Calculated properties

According to MACE-MPA-0 (machine-learned potential), a neutral Ge-site vacancy in TiSnGe₂O₈ (space group Cmmm) (24-atom supercell, elemental reference states) (remark: doubtful) has a formation energy of 10.45 eV.
At the vdW-DF level, a neutral Ca-site vacancy (6-fold site) in Ca₃BAsO₃ (space group P6₃/mmc) (48-atom supercell, elemental reference states) (remark: doubtful: it includes the strain energy of another functional's geometry) shows a formation energy of 5.59 eV.
According to DFT (PBEsol), the neutral Cd self-interstitial in Cd₄SSeTe₂ (space group R3m) (32-atom supercell, elemental reference states) has a formation energy of 1.68 eV.
At the DFT (PBE) level, a neutral Sb-on-Ga antisite in InGaAl₂Sb₄ (space group Pm) (32-atom supercell, elemental reference states) (remark: doubtful: it includes the strain energy of another functional's geometry) shows a formation energy of 1.79 eV.
According to MACE-MPA-0 (machine-learned potential), a neutral Ge-site vacancy (6-fold site) in SnGe₂N₄ (space group Imma) (28-atom supercell, elemental reference states) has a formation energy of 5.04 eV.
According to DFT (PBE), a neutral Ag-on-In antisite in Ag₃In (space group Cmmm) (+0.5% biaxial (110) strain, 32-atom supercell, In-rich conditions) (remark: doubtful: it includes the strain energy of another functional's geometry) has a formation energy of -0.18 eV.
According to DFT (PBE), a neutral Ge vacancy (next to 3 Ge and 1 Si) in SnSi3Ge4 (space group Pm) (32-atom cell, from the pure elements) (remark: doubtful) has a formation energy of 0.79 eV.
At the DFT (PBE) level, a neutral Al-on-Ga antisite (site 1 of 2) in ordered Al₀.₅Ga₀.₅P (space group P4̄m2) (24-atom supercell, elemental reference states) shows a formation energy of -0.40 eV.
At the DFT (PBEsol) level, a neutral S-on-Se antisite in Tl₃AsSe₂S (space group Cm) (28-atom supercell, elemental reference states) (remark: doubtful: it includes the strain energy of another functional's geometry) shows a formation energy of -0.07 eV.
At the DFT (r2SCAN) level, a neutral Ga-site vacancy (site 1 of 3) in ordered Ga₀.₅Al₀.₅N (space group Cm) (24-atom supercell, elemental reference states) (remark: doubtful: it includes the strain energy of another functional's geometry) shows a formation energy of 7.34 eV.
At the PET-OMAD-S (machine-learned potential) level, neutral N in an interstitial position in Al (27-atom supercell, elemental reference states) shows a formation energy of -0.67 eV.
According to PET-MAD-S 1.6 (machine-learned potential), a neutral Ti-site vacancy (site 1 of 2) in HfZr₂Ti₂N₅ (space group Cm) (30-atom supercell, elemental reference states) has a formation energy of 2.57 eV.
At the DFT (LDA) level, the neutral Ta self-interstitial in TaC (space group P6₃mc) (supercell size: 32 atoms, chemical potential limit: Ta-rich) (remark: doubtful: it includes the strain energy of another functional's geometry) shows a formation energy of 2.40 eV.
According to WC, a neutral Ga-on-Al antisite in Ga₃AlP₂As₂ (space group R3m) (32-atom supercell, elemental reference states) (remark: doubtful: it includes the strain energy of another functional's geometry) has a formation energy of 0.30 eV.
According to DFT (LDA), a neutral Ga vacancy (site 4 of 4) in Ga4Se3S (space group P3m1) (32-atom cell, from the pure elements) (remark: doubtful: it includes the strain energy of another functional's geometry) has a formation energy of 2.55 eV.
At the DFT (LDA) level, neutral H in an interstitial position in Bi₃As₅ (space group R3m) (supercell size: 32 atoms, chemical potential limit: Bi-rich) (remark: doubtful: it includes the strain energy of another functional's geometry) shows a formation energy of 0.52 eV.
At the DFT (r2SCAN) level, a neutral Pd-on-Se antisite in milotaite (PdSbSe) (24-atom supercell, elemental reference states) (remark: doubtful: it includes the strain energy of another functional's geometry) shows a formation energy of 1.18 eV.
According to DFT (PBEsol), a neutral N vacancy (next to 2 Al and 4 Sc) in ScAlN2 (space group Pmmm) (under +1.6% of biaxial strain in the (100) plane ({110} on the underlying cubic axes), 64-atom cell, from the pure elements) has a formation energy of 3.46 eV.
According to DFT (r2SCAN), a neutral Zr-site vacancy (site 2 of 2) in Zr₂SiGeO₈ (space group C2) (24-atom supercell, elemental reference states) has a formation energy of 17.54 eV.
According to DFT (LDA), neutral H in an interstitial position in LiBeAs (space group P4/nmm) (48-atom supercell, elemental reference states) (remark: doubtful: it includes the strain energy of another functional's geometry) has a formation energy of 1.32 eV.
At the MACE-MPA-0 (machine-learned potential) level, a neutral Hg-on-Cd antisite (site 3 of 3) in Cd3HgS4 (space group P3m1) (32-atom cell, from the pure elements) shows a formation energy of 1.05 eV.
According to DFT (PBE), a neutral Ga vacancy in Ca2GaSn (space group Amm2) (28-atom cell, from the pure elements) (remark: doubtful: it includes the strain energy of another functional's geometry) has a formation energy of 1.31 eV.
At the DFT (PBEsol) level, a neutral Se-site vacancy in HgZnSeTe (space group P3m1) (36-atom supercell, elemental reference states) shows a formation energy of 1.94 eV.
According to MS2, a neutral K-site vacancy in alpha-KHF₂ (32-atom supercell, elemental reference states) (remark: doubtful: it includes the strain energy of another functional's geometry) has a formation energy of 7.10 eV.
According to DFT (LDA), a neutral Mg-site vacancy in dolomite (CaMgC₂O₆) (40-atom supercell, elemental reference states) (remark: doubtful: it includes the strain energy of another functional's geometry) has a formation energy of 9.93 eV.
According to DFT (PBEsol), a neutral H-site vacancy in KMgH₃ (space group Pm3̄m) (40-atom supercell, elemental reference states) has a formation energy of 1.40 eV.
At the r2SCAN+D3(BJ) level, the neutral S self-interstitial in ordered AlSe₀.₇₅S₀.₂₅ (space group Cm) (32-atom supercell, elemental reference states) shows a formation energy of -1.21 eV.
At the DFT (PBEsol) level, a neutral Ge-on-Hf antisite in HfGeO₄ (space group Cmmm) ((010) biaxial strain ε = -0.8% (indexed on the ordered crystal's axes), 24 atoms per cell, elemental reference states) (remark: doubtful) shows a formation energy of 5.24 eV.
At the DFT (r2SCAN) level, a neutral W-site vacancy in TaWSi₄ (space group C2/m) (36-atom supercell, elemental reference states) (remark: doubtful: it includes the strain energy of another functional's geometry) shows a formation energy of 4.10 eV.
According to PBE+D3, the neutral Te self-interstitial in Cd₆Se₅Te (space group R3) (24-atom supercell, elemental reference states) (remark: doubtful: it includes the strain energy of another functional's geometry) has a formation energy of 2.06 eV.
At the DFT (PBEsol) level, a neutral Co-on-Pt antisite (next to 2 Co, 2 Pt and 6 Si) in CoPt₂NiSi₄ (space group Pm) (32-atom supercell, elemental reference states) shows a formation energy of 0.38 eV.
At the DFT (PBE) level, a neutral S-site vacancy in a sheet of TaS₂ (+4% in-plane biaxial strain, 36-atom supercell, S-rich conditions) shows a formation energy of 1.10 eV.